Computed values

zirconium-doped wurtzite Al0.75Sc0.25N (6.25% of the cation sites) with 2.08% compensating cation vacancies, stress-free, Al32Sc12Zr3N48 SQS supercell, one configuration | r²SCAN+rVV10 | volume per cation site 22.92 Å³ | c/a ratio 1.506 | mean internal parameter u 0.4037
free pair of neutral manganese and indium atoms, lowest-energy spin-unrestricted solution found | scalar-relativistic r²SCAN (remark: spin-contaminated, so the true ground state's may differ) | net number of unpaired spins (0.45 Å apart) 0.00 | net number of unpaired spins (0.9 Å apart) 0.00 | net number of unpaired spins (1.2 Å apart) 2 | net number of unpaired spins (1.3 Å apart) 2 | net number of unpaired spins (1.4 Å apart) 4 | net number of unpaired spins (1.5 Å apart) 4
amorphous indium-gallium oxide (1:1 In:Ga), In atom (bonded to 5 O; 3.34 Å from the defect) at interstitial H (charge -1; as a hydroxyl; nearest metals In at 2.7 Å, In at 2.7 Å, Ga at 2.9 Å, In at 3.0 Å and In at 3.0 Å) | DFT (r2SCAN) (remark: not checked against measurements; a learned potential made the glass; metals trap two of the electrons, and in HSE06 such forms are almost never as stable as charge +1; without the cell's charged background, about 0.2 eV higher per unit of positive charge; with the core hole its sign may differ) | initial-state In 1s binding-energy shift (relative to its element's mean in the defect-free film) -0.11 eV | initial-state In 1s binding-energy shift (relative to the same atom without the defect) -0.18 eV
bare Mo(110) surface, reaction Mo(MeCp)(CO)2(NO) → O* + C8H7MoNO2* (Mo(MeCp)(CO)2(NO) = dicarbonyl(methylcyclopentadienyl)(nitrosyl)molybdenum) at a full inhibitor layer of (dimethylamino)trimethylsilane (bound by SiMe3(NMe2) → SiC5H14N* + ½ H2; 2.0 per nm²), less one molecule per cell,, at a gas pressure of 10 Pa, in a 1.54 nm² simulation cell | transition-state theory on rev-vdW-DF2//r²SCAN+rVV10 (remark: not checked against measurements; an unconfirmed saddle; with estimated vibrations) | log10 of the net rate per site in s⁻¹, ignoring competing reactions (150 °C) 4.2 | log10 of the net rate per site in s⁻¹, ignoring competing reactions (250 °C) 4.2 | log10 of the net rate per site in s⁻¹, ignoring competing reactions (350 °C) 4.1
InGaZnO4 (amorphous, low density, 5.53 g/cm³), O atom (of a hydroxyl; neighbours Zn at 1.97 Å (which has 4 O), In at 2.19 Å (5 O), In at 2.43 Å (4 O); H at 0.981 Å; 0.98 Å from the defect) at interstitial H (charge -1; as a hydroxyl; nearest metals Zn at 2.4 Å, In at 2.5 Å, In at 2.5 Å, In at 2.6 Å and Ga at 2.9 Å) | LAK on r²SCAN geometries (remark: such values missed their lab check; a learned potential made the glass; it may ionize in a larger cell; metals trap two of the electrons, and in HSE06 such forms are almost never as stable as charge +1; the sign means little, as η is near 1) | quadrupole coupling C_Q of ¹⁷O -5.13 MHz | field-gradient asymmetry η 0.77
GeMe4 adsorbed on hydroxylated α-Al2O3(0001), with 15.3 bridging OH per nm², 0.73 intact molecules per nm² | r²SCAN+rVV10 | net Bader charge on the adsorbate 0.00 e | vacuum level shift on adsorption 0.07 eV
4H-SiC, Ag_Si defect, site 2b, first shell 4 × C at 1.89 Å on average, in the dopant's best-case growth limit, with Ag at 0 eV and Si at -0.59 eV versus their elemental reference phases | r²SCAN with HSE06 band edges (remark: not converged with the cell's size; not checked against measurements) | formation energy with Fermi level at valence band top (charge 0) 6.19 eV | formation energy with Fermi level at valence band top (charge -1) 7.88 eV | formation energy with Fermi level at valence band top (charge -2) 10.12 eV | formation energy with Fermi level in mid gap 6.19 eV
diamond cubic Si (Fd-3m, no. 227), Sb_Si-C_i pair, charge 0, Cs symmetry, local vibrational mode: the highest of 3 | HSE06 at r²SCAN's lattice | harmonic wavenumber (64-site cell, one k-point) 1050 cm-1
gas-phase proton-transfer reaction SiHCl3 + HCOOH → SiCl3OCHO + H2 | CCSD(T)//ωB97X-D3(BJ) (remark: the same calculation in ωB97M-V missed its lab check on activation energies) | activation enthalpy at 298 K (from separated reactants, singlet path) 104.2 kJ/mol
gaseous ZnMe(OH), name: hydroxo(methyl)zinc | B2GP-PLYP-D3(BJ)//ωB97X-D3(BJ) (remark: not checked against measurements; more diffuse functions might bind the anion more; the ion is at best metastable) | adiabatic electron affinity -0.22 eV | anion vertical detachment energy 0.08 eV
a-In–Ga–Zn–O with cation ratio In:Ga:Zn = 2:1:3, In atom (neighbours O at 2.03, 2.17, 2.17, 2.22, 2.24 and 2.39 Å; nearest metal Zn at 2.89 Å), pristine, quenched model 2 | DFT (r2SCAN) (remark: not checked against measurements; a learned potential made the glass) | initial-state In 1s binding-energy shift (relative to its element's mean in the defect-free film) 0.27 eV
fragmentation of surface-bound MoO2(HBr)(NH)Br into surface-bound MoO2(NH)Br and HBr on the (001) face of beta-Mo2N terminated by molybdenum and nitrogen | r²SCAN+rVV10//rev-vdW-DF2 (remark: this method puts whole depositions too far uphill; the program warned about an electronic state) | reaction energy (each species adsorbed separately) -0.30 eV
one Ag atom on free-standing nanoporous graphene with a pore made by removing one carbon hexagon, its 6 rim atoms replaced by O, in its adsorbed configuration | r²SCAN+rVV10 | Bader charge of Ag 0.07 e | Hirshfeld moment of Ag 0.82 μB | net spin moment 1 μB | shortest Ag-O distance 3.16 Å
process GeH2(SiH3)(g) + e⁻ → GeH(SiH3)(g) + H⁺(g) + 2e⁻ | PBE0-D3(BJ)//ωB97X-D3(BJ) (remark: not checked against measurements) | thermochemical threshold energy at 0 K 16.19 eV
Cl adsorbed on clean RuAl(110), coverage 4.0 nm⁻², periodic surface cell, 1.00 nm² in area | r²SCAN+rVV10 (remark: r2SCAN+rVV10's magnetism here may be an artefact; this method missed its lab check on level shifts) | work function 5.02 eV | change in work function from the unmodified surface 0.19 eV
gas-phase dissociative ionization e⁻ + SiMe3(O2CH) → SiMe2(O2CH)⁺ + CH3 + 2 e⁻ | ωB97M-V//ωB97X-D3(BJ) (remark: not checked against measurements) | thermochemical threshold energy at 0 K 9.60 eV